Within the study of a defect (r2SCAN, against HSE06's band edges, with one trapped carrier's self-interaction removed), a Ge-for-Te substitution (Ge_Te) in zincblende BeTe is found to have a defect formation energy for a midgap Fermi level, minimized over the allowed atomic chemical potentials of 2.14 eV.
K at an interstitial site (K_i) in Hf2ON2 (space group #1) was studied in the study of a defect (r2SCAN, against HSE06's band edges, with one trapped carrier's self-interaction removed), where its defect formation energy for a midgap Fermi level, minimized over the allowed atomic chemical potentials equals 4.72 eV and its E_f(K_i) at E_F = E_VBM + E_g/2 with μ_K at its elemental value equals 4.34 eV.
P at an interstitial site (P_i) in silver zinc indium sulfide (Ag2ZnIn2S5) (space group #8) was studied in the study of a defect (r2SCAN, against HSE06's band edges), where its defect formation energy for a midgap Fermi level, minimized over the allowed atomic chemical potentials equals 2.08 eV and its interstitial E_f at E_F = E_g/2 (elemental chemical potential) equals 2.03 eV.
Within the study of a defect (r2SCAN, against HSE06's band edges), Na at an interstitial site (Na_i) in strontium calcium oxide (SrCa2O3) (space group #164) is found to have a defect formation energy for a midgap Fermi level, minimized over the allowed atomic chemical potentials of 2.19 eV and an interstitial E_f at E_F = E_g/2 (elemental chemical potential) of 2.19 eV.
Within the study of a defect (r2SCAN+rVV10, against HSE06's band edges), O at an interstitial site (O_i) in mercury cadmium telluride (HgCd2Te3) (space group #9) is found to have a defect formation energy for a midgap Fermi level, minimized over the allowed atomic chemical potentials of 1.57 eV and an interstitial E_f at E_F = E_g/2 (elemental chemical potential) of -0.23 eV.
Within the study of a defect (r2SCAN, against HSE06's band edges), Co at an interstitial site (Co_i) in thoreaulite (SnTa2O6) is found to have a defect formation energy for a midgap Fermi level, minimized over the allowed atomic chemical potentials of 1.43 eV and an interstitial E_f at E_F = E_g/2 (elemental chemical potential) of 1.43 eV.
Within the study of a defect (r2SCAN, against HSE06's band edges), a Cr-for-Ti substitution (Cr_Ti) in scandium titanium oxide (Sc2TiO5) (space group #36) is found to have a defect formation energy for a midgap Fermi level, minimized over the allowed atomic chemical potentials of 0.69 eV.
Ni at an interstitial site (Ni_i) in Cd2GeSiP4 (space group #82) was studied in the study of a defect (r2SCAN, against HSE06's band edges), where its defect formation energy for a midgap Fermi level, minimized over the allowed atomic chemical potentials equals 1.54 eV and its interstitial E_f at E_F = E_g/2 (elemental chemical potential) equals 0.90 eV.